Calculated properties

formula & symmetry & system & measured & method & computed E$_{gap}$ [eV] \\
\hline
HfSiGe5C7 & Cm & - & - & evGW@r2SCAN & 2.06 \\
intermetallic AgCu$_{3}$ & - & (110)-oriented film, ~8 Å slab cut parallel to {100} of the cubic parent structure, with In occupying the outermost Ag sites & - & HSE06 & 0.00 \\
TiCo$_{2}$P$_{2}$ (titanium cobalt phosphide) & P-3m1 & (11-20) surface, 5.4 Å thick film & - & PBEsol+DMFT & 0.00 \\
lithium indium ditelluride & Pnnm & - & LiInTe2 (tetragonal, I-42d): band gap = 1.5 eV (direct) & HISS+SOC & 0.68 \\
Sc$_{4}$FeTe (scandium iron telluride) & C2/c & (001) surface, 5.1 Å thick film & - & PBEsol & 0.00 \\
(100) intermetallic Mg$_{3}$PdCu surface & Cmcm & 6.7 Å thick film & - & r2SCAN & 0.00 \\
(100) Zn$_{2}$Cd$_{3}$S$_{2}$Te$_{3}$ surface & Imm2 & 8.6 Å thick film & - & LDA & 1.06 \\
intermetallic Sc$_{4}$RhGa$_{3}$ & - & (110)-oriented film, t ≈ 9 Å, outermost Ga atoms replaced with Al & - & HSE06 & 0.00 \\
(110) Al$_{2}$PSb surface & Pmc2$_{1}$ & 10.6 Å thick film & - & HSE06 & 1.99 \\
Li$_{5}$CuO$_{4}$ (lithium copper oxide) & P-1 & - & - & HISS & 3.35 \\
Sr2Cu & C2/m & - & - & HSE06 & 0.00 \\
Ag4Al3 & R3m & (11-20) surface, 5.8 Å film & - & LDA & 0.00 \\
intermetallic Sc$_{4}$Pd$_{2}$AgIn & C2/m & - & - & SOGGA & 0.00 \\
Pb$_{8}$Te (lead telluride) & I4/mmm & - & - & LDA & 0.00 \\
TiVO$_{4}$ (titanium vanadium oxide) & P2$_{1}$/m & - & - & HSE06 & 2.74 \\
(100) intermetallic MoCo$_{2}$Pt surface & I-4m2 & 7.3 Å thick film & - & r2SCAN & 0.00 \\
K2HgTe2 & C2/m & (010) surface, 7.0 Å film & - & PBEsol & 1.85 \\
SrTe$_{2}$ (strontium telluride) & I4/mcm & (100) surface, 13.8 Å thick film & - & PBEsol+D3 & 0.83 \\
(100) intermetallic CoPd$_{5}$ surface & Cmmm & 5.7 Å thick film & - & HSE06 & 0.00 \\
(11-20) RbSbTe$_{2}$ surface & R3m & 4.4 Å thick film & - & HISS & 2.45 \\
(110) intermetallic Co$_{4}$CuGa$_{5}$ surface & P4/mmm & 6.0 Å thick film & - & HSE06 & 0.00 \\
MgCdZn2Te4 & Fmm2 & - & - & HSE06 & 2.15 \\
HfNi3Ge2 & P63/mmc & (10-10) surface, 7.0 Å film & - & HSE06 & 0.00 \\
ZrGe$_{5}$N$_{8}$ & I-4 & - & - & HSE06 & 2.88 \\